hydroxylated (0001) surface of α-Al<sub>2</sub>O<sub>3</sub> at a bridging OH coverage of 15.3 nm⁻², band of the bend of CH bonded to two C (mixed with the C-C stretch of CH bonded to two C; antisymmetric deformation of CH3 bonded to C; the highest in wavenumber of 7 such; one mode per cell) at the reacting site after the step O-H* + Hf(MeCp)2Me(OMe) → O-Hf(MeCp)2(OMe)* + CH4, 1.4 nm² cell by r2SCAN+rVV10 (remark: not checked against measurements; the product may have lower forms) → infrared intensity per cell for polarization perpendicular to the surface 3.5 km/mol
low-cristobalite SiO<sub>2</sub>(101) carrying 4.9 single (Q³) SiOH groups per 100 Å², reaction O-Sn(NMe2)3* + H2O2 → O-Sn(NMe2)2(OOH)* + HNMe2 (co-reactant's ligand exchange; following O-H* + Sn(NMe2)4 → O-Sn(NMe2)3* + HNMe2; the grafted Sn is bonded to one O of the surface), 1.63 nm² cell by r2SCAN+rVV10 → TS bond length of the new Sn-O bond 2.33 angstrom, TS bond length of the new H-O bond 1.48 angstrom, TS bond length of the new H-N bond 1.32 angstrom, transition-state O-H bond length, shorter of the two bonds broken 1.04 angstrom, interatomic O-H distance at the TS for the longer of two bonds that break 1.17 angstrom, TS bond length of the scissile Sn-N bond 2.12 angstrom